formula  symmetry  case  method  result  measured
C15 ScAl$_2$  -  neutral aluminum-on-scandium antisite defect (AlSc), 24-atom supercell  r²SCAN  mean outward displacement of first-shell atoms from the defect site 0.006 Å; maximum atomic displacement in the host lattice 0.109 Å  -
trigonal Nb$_3$VSe$_8$  P3m1  neutral vanadium-on-niobium antisite defect (site 3 of 3), vs. pure elements, 36 atoms/cell  PBE+D3(BJ)  formation enthalpy 0.56 eV  -
monoclinic ordered Si$_{0.5}$Ge$_{0.5}$O$_2$  P2$_1$  -  r²SCAN  calculated energy band gap 5.18 eV  -
orthorhombic InGaPAs  Pmm2  neutral phosphorus-on-arsenic antisite defect (PAs), 32-atom supercell  r²SCAN  mean outward displacement of first-shell atoms from the defect site -0.061 Å; maximum atomic displacement in the host lattice 0.065 Å  -
ordered GaSe$_{0.5}$S$_{0.5}$  -  neutral sulfur-on-selenium antisite defect (SSe) in a sheet, vs. pure elements, 48 atoms/cell  GGA-PBE  formation enthalpy -0.15 eV  -
Sr2CaPbO  P4/mmm  -  LAK  volume per atom 27.0 Å³/atom  -
tetragonal ordered Hf$_{0.75}$Ti$_{0.25}$N  I4/mmm  neutral missing hafnium atom (VHf) (site 1 of 2), 32-atom supercell  GGA-PBE  density of electronic states g(E) within roughly 0.4 eV on either side of the Fermi level 0.316 states/eV per atom  -
rhombohedral Ga$_2$CS  R3m  neutral native gallium interstitial (Ga$_{\mathrm{i}}$), 28-atom supercell  GGA-PBEsol  calculated width of the largest electronic gap close to E$_F$ 0.342 eV; calculated energy separation between the highest filled and lowest empty states 0.000 eV  -
titanium dioxide(B)  C2/m  (100) slab, slab thickness = 11.7 Å  GGA-PBE  ionization potential (IP) 7.51 eV  TiO2 (phase not stated): ionisation energy 7.3 eV
monoclinic Si$_6$C$_3$SnGe$_2$  Cm  -  GGA-PBE  density of electronic states g(E) within roughly 0.4 eV on either side of the Fermi level 0.081 states/eV per atom; Voigt–Reuss–Hill shear modulus 72.27 GPa; VRH-averaged elastic modulus E 174.9 GPa; highest zone-center phonon frequency of the computed cell 708.8 cm-1; E$_{mix}$ (ref. Si$_2$CSn and Si$_2$CGe, both R3m) -3.576 meV/atom; Poisson's ratio (Voigt–Reuss–Hill average) 0.210  -
PtSe$_2$ (platinum diselenide)  -  nanosheet  HSE06  ionization potential (IP) 6.20 eV  -
monoclinic HfTiGeSi$_3$  C2  neutral boron at an interstitial site (B$_{\mathrm{i}}$), 36-atom supercell  GGA-PBEsol  maximum atomic displacement in the host lattice 0.307 Å  -